Computed values

r²SCAN+rVV10 predicts that the band of the bend of OH bonded to Si (mixed with the rock of CH3 bonded to N; 2 modes per cell) at the reacting site after the step O-H* + O-Hf(C5H5)(NMe2)2* → (O)2Hf(C5H5)(NMe2)* + HNMe2 (earlier: HfCp(NMe2)3 binds at O-H and loses NMe2 as HNMe2) on amorphous SiO2 with 4.1 OH per nm² (1.5 nm² cell) (remark: such values missed their lab check in r2SCAN+rVV10; one small patch, and a learned potential made the glass; the product may have lower forms) has an intensity-weighted ⟨ν̃_harm⟩ of 1143 1/cm and a harmonic band position after H → D exchange of 845 1/cm. GGA-PBEsol gives the band of the bend of SeH bonded to Si (one mode per cell) at the reacting site after the step H2Se(g) → SeH* + H* (at the two atoms of one dimer (bare Si and bare Si)) on Si(001)-(2×1) surface terminated with chlorine except at the reaction site (2.4 nm² cell) (remark: the product may have lower forms) a harmonic normal-mode frequency of 653 1/cm.